Calculated properties

* baddeleyite-type HfO2, Si_Hf-Y_Hf complex, charge 0, spin 1/2, about C1 symmetry, nucleus: Hf with 7 O at 2.05 to 2.23 Å, 2.16 Å from the atom with the most spin: r²SCAN on HSE06 geometries (remark: a lower, rearranged state exists) net spin on the atom (in its Voronoi cell) -0.005 electrons
* zinc-blende GaP (F-43m), Te on P's site next to a vacancy of P, charge +1, spin 1/2, about C1 symmetry, nucleus: P with 4 Ga at 2.33 to 2.37 Å, 2.37 Å from the atom with the most spin: PBEsol on HSE06 geometries (remark: this charge is never the stable one) net spin on the atom (in its Voronoi cell) 0.060 electrons
* 3C-SiC (No. 216), C_Si-V_Si complex, 3C polytype, charge -1, spin 3/2, about Cs symmetry, nucleus: C with 1 C at 1.67 Å and 3 Si at 1.91 to 1.93 Å, 2.55 Å from the atom with the most spin: r²SCAN on HSE06 geometries net spin on the atom (in its Voronoi cell) 0.048 electrons
* HfSiO4 (I41/amd), B on Si's site next to N on O's site, charge +3, spin 1/2, about C1 symmetry, nucleus: Hf with 8 O at 2.00 to 2.43 Å, 3.32 Å from the atom with the most spin: r²SCAN on HSE06 geometries net spin on the atom (in its Voronoi cell) 0.016 electrons
* α-quartz SiO2, C_Si-Zr_Si complex, charge +1, spin 1/2, about C1 symmetry, nucleus: Si with 4 O at 1.60 to 1.68 Å, 1.68 Å from the atom with the most spin: r²SCAN on HSE06 geometries net spin on the atom (in its Voronoi cell) -0.011 electrons
* alpha-Al2O3, C_Al-Hf_Al complex, charge +1, spin 1/2, about C3 symmetry, nucleus: Al with 6 O at 1.77 to 2.21 Å, 3.0 Å from the atom with the most spin, mean of 3 alike: r²SCAN on HSE06 geometries (remark: this charge is never the stable one) net spin on the atom (in its Voronoi cell) 0.003 electrons
* wurtzite AlN (No. 186), Mg_Al-Ti_Al complex, charge +1, spin 1/2, about Cs symmetry, nucleus: Ti with 4 N at 1.88 to 1.93 Å, part of the defect, 4.99 Å from the atom with the most spin: r²SCAN on HSE06 geometries net spin on the atom (in its Voronoi cell) 0.002 electrons
* HfZrO4 (No. 7), La_Zr-N_O complex, polar orthorhombic phase, Hf and Zr in alternate (001) planes, charge +1, spin 1/2, on the O site with 2 Hf and 2 Zr at a mean 2.19 Å, about C1 symmetry, nucleus: Hf with 7 O at 1.99 to 2.45 Å and 1 N at 2.14 Å, 2.14 Å from the atom with the most spin: r²SCAN on HSE06 geometries net spin on the atom (in its Voronoi cell) -0.006 electrons
* rutile SnO2 (No. 136), Ta_Sn-Zn_Sn complex, charge 0, spin 1/2, about Cs symmetry, nucleus: Sn with 6 O at 2.01 to 2.14 Å, 2.14 Å from the atom with the most spin: PBEsol on HSE06 geometries net spin on the atom (in its Voronoi cell) -0.006 electrons
* hexagonal La2O3, F_O-V_La complex, charge -3, spin 1/2, on the O site with 4 La at a mean 2.39 Å, about Cs symmetry, nucleus: La with 7 O at 2.37 to 2.80 Å, 3.86 Å from the atom with the most spin: r²SCAN on HSE06 geometries net spin on the atom (in its Voronoi cell) 0.077 electrons
* diamond cubic Si (Fd-3m), Se on Si's site next to interstitial O, charge +1, spin 1/2, about Cs symmetry, nucleus: Si with 4 Si at 2.35 to 2.36 Å, 5.83 Å from the atom with the most spin, mean of 2 alike: r²SCAN on HSE06 geometries (remark: probably depends on the cell's size) net spin on the atom (in its Voronoi cell) 0.008 electrons
* zinc-blende GaAs (F-43m), B on Ga's site next to Ga on As's site, charge -1, spin 1/2, about Cs symmetry, nucleus: Ga with 1 B at 2.12 Å and 3 Ga at 2.43 to 2.54 Å, part of the defect and with the most spin: PBEsol on HSE06 geometries net spin on the atom (in its Voronoi cell) 0.177 electrons
* sinoite (Si2N2O), Cr_Si, charge 0, spin 1, about C1 symmetry, nucleus: Si with 1 O at 1.62 Å and 3 N at 1.72 Å, 3.06 Å from the atom with the most spin: HSE06 hybrid DFT net spin on the atom (in its Voronoi cell) 0.007 electrons, net s spin on the atom (in its PAW sphere) 0.002 electrons, net p spin on the atom (in its PAW sphere) 0.004 electrons, net d spin on the atom (in its PAW sphere) 0.001 electrons
* cubic Y2O3, Hf_Y-Zr_Y complex, charge +1, spin 1/2, on the Y site with 6 O at a mean 2.28 Å and the Y site with 6 O at a mean 2.28 Å, about C1 symmetry, nucleus: Hf with 6 O at 2.09 to 2.13 Å, part of the defect, 4.04 Å from the atom with the most spin: PBEsol on HSE06 geometries net spin on the atom (in its Voronoi cell) 0.010 electrons
* BN (F-43m), Si on B's site next to a vacancy of N, charge 0, spin 1, about C3v symmetry, nucleus: Si with 3 N at 1.85 Å and 3 B at 2.18 Å, part of the defect and with the most spin: PBEsol on HSE06 geometries net spin on the atom (in its Voronoi cell) 0.361 electrons
* tetragonal SrTiO3 (I4/mcm), Mn on Ti's site, charge -1, spin 2, about C1 symmetry, nucleus: Mn with 6 O at 1.92 to 2.10 Å, part of the defect and with the most spin: HSE06 hybrid DFT (remark: some of the distortion may be the host's own) net spin on the atom (in its Voronoi cell) 3.694 electrons, net s spin on the atom (in its PAW sphere) 0.020 electrons, net p spin on the atom (in its PAW sphere) 0.026 electrons, net d spin on the atom (in its PAW sphere) 3.644 electrons
* Ge-I, substitutional vanadium atom, at the measured lattice, charge -1, spin 1, about Td symmetry, nucleus: Ge with 4 Ge at 2.44 to 2.45 Å, 6.19 Å from the atom with the most spin, mean of 12 alike: r²SCAN on HSE06 geometries net spin on the atom (in its Voronoi cell) -0.004 electrons
* rutile TiO2 (P42/mnm), vanadium (V, which isn't a vacancy) on Ti's site, charge -1, spin 1, about D2h symmetry, nucleus: Ti with 6 O at 1.89 to 2.00 Å, 2.92 Å from the atom with the most spin, mean of 2 alike: r²SCAN on HSE06 geometries net spin on the atom (in its Voronoi cell) 0.030 electrons
* InGaZnO4 (No. 10), Li_Zn-W_In complex, Ga and Zn ordered in rows, charge +1, spin 1/2, on the In site with 6 O at a mean 2.19 Å, about C1 symmetry, nucleus: W with 6 O at 1.85 to 2.08 Å, part of the defect and with the most spin: PBEsol on HSE06 geometries (remark: sensitive to the k-mesh) net spin on the atom (in its Voronoi cell) 0.657 electrons
* monoclinic ZrO2, Tc_Zr, charge +2, spin 1/2, about C1 symmetry, nucleus: Zr with 7 O at 2.04 to 2.27 Å, 3.44 Å from the atom with the most spin: DD-PBE0 on HSE06 geometries net spin on the atom (in its Voronoi cell) 0.005 electrons
* zincblende InP (No. 216), In_P, charge 0, spin 1, about C3v symmetry, nucleus: In with 4 P at 2.55 to 2.56 Å, 6.48 Å from the atom with the most spin, mean of 6 alike: HSE06 hybrid DFT net spin on the atom (in its Voronoi cell) 0.014 electrons, net s spin on the atom (in its PAW sphere) 0.002 electrons, net p spin on the atom (in its PAW sphere) 0.011 electrons, net d spin on the atom (in its PAW sphere) 0.004 electrons
* ZrSiO4 (I41/amd), P on Si's site next to Y on Zr's site, charge +1, spin 1/2, about Cs symmetry, nucleus: P with 4 O at 1.53 to 1.54 Å, part of the defect, 5.29 Å from the atom with the most spin: HSE06 hybrid DFT net spin on the atom (in its Voronoi cell) 0.000 electrons